According to r²SCAN, MgZrAl in P-62m has an average QTAIM charge of Mg of 1.47 e, an average QTAIM charge of Zr of 0.59 e and an average QTAIM charge of Al of -2.06 e.
According to r²SCAN, Sn4Pt5Pd4 in I4/m has an average QTAIM charge of Pd of -0.25 e, an average QTAIM charge of Pt of -0.61 e and an average QTAIM charge of Sn of 1.01 e.
At the HSE level, Mn8Bi3LaO20 in Pm shows a calculated electronic band gap of 2.5 eV.
According to r²SCAN+U, NiVO4 in Cm has a stiffness coefficient c46 of -36.6 GPa.
According to r²SCAN, RuCoHfSc in P4mm has an electronic density of states N(E_F) with SO coupling of 0.29 per eV per atom and a binding energy per atom relative to free atoms (SOC included) of 5.77 eV/atom.
According to r²SCAN, YCoNi in P-6m2 has a V_zz at the Y nucleus of -5.03 ×10²¹ V/m², a quadrupole asymmetry parameter for yttrium of 0.30, a V_zz at the Co nucleus of 0.72 ×10²¹ V/m², a quadrupole asymmetry parameter for cobalt of 0.12, a magnitude of e²qQ/h at the Co site of 7.30 MHz and a max. NQR freq. (Co) of 1.56 MHz.
At the r²SCAN + spin-orbit coupling level, C11H17F3N2O2 in P-1 shows a spin splitting of the valence band of 0.00 meV, a valence-band spin-splitting constant of 0.00 eV Å, a magnitude of the conduction-band spin splitting of 0.00 meV and a CB spin-splitting coefficient α of 0.00 eV Å.
According to r²SCAN, PdHg2AgF8 in P2/m has an average QTAIM charge of Ag of 0.86 e, an average QTAIM charge of Hg of 1.36 e, an average QTAIM charge of Pd of 1.61 e and an average QTAIM charge of F of -0.65 e.
According to r²SCAN, Zr2ScB6 in P6/mmm has a magnitude of e²qQ/h at the Zr site of 17.5 MHz, a max. NQR freq. (Zr) of 5.25 MHz, a V_zz at the B nucleus of 0.24 ×10²¹ V/m², a quadrupole asymmetry parameter for boron of 0.41, a magnitude of e²qQ/h at the B site of 0.236 MHz and a max. NQR freq. (B) of 0.121 MHz.
According to r²SCAN, Mg2SrNaF7 in Imma has an average QTAIM charge of Na of 0.91 e, an average QTAIM charge of Sr of 1.72 e, an average QTAIM charge of Mg of 1.79 e and an average QTAIM charge of F of -0.89 e.
According to r²SCAN, Ga6Rh4Y in P-6m2 has a heat of formation of -0.7 eV/atom.
At the r²SCAN level, MnTh2N3 in Immm shows a plasma energy of 2.42 eV, a Fermi velocity v_F (rms) of 3.61 ×10⁵ m/s, an electrical resistivity times electron MFP of 33.3 ×10⁻¹⁶ Ω m², a lowest free-carrier plasma energy of 0.90 eV, a max. plasma freq. of 2.96 eV and a ρ × λ (best axis) of 21.1 ×10⁻¹⁶ Ω m².
At the r²SCAN level, Sn3Rh2Ba in Cmcm shows an imaginary part of the interband dielectric function at 0.5 eV of 59, an imaginary part of the interband dielectric function at 0.75 eV of 37, an imaginary part of the interband dielectric function at 1 eV of 31, an imaginary part of the interband dielectric function at 1.25 eV of 23, an imaginary part of the interband dielectric function at 1.5 eV of 19 and an imaginary part of the interband dielectric function at 2 eV of 13.
At the r²SCAN level, AlAu4Mg2Sr in R-3m shows an average Bader volume per Sr atom of 20.1 Å^3, an average Bader volume per Mg atom of 6.3 Å^3, an average Bader volume per Au atom of 31.3 Å^3 and an average Bader volume per Al atom of 7.5 Å^3.
At the HSE level, Ba3Y3ScTe8 in R-3m shows a calculated band gap in the presence of spin-orbit coupling of 0.00 eV.
At the r²SCAN level, Nb2TaC2 in R-3m shows a hyperbolic bandwidth of 0.00 eV and an average interband contribution to Im(ε) in the 800–2500 nm range of 36.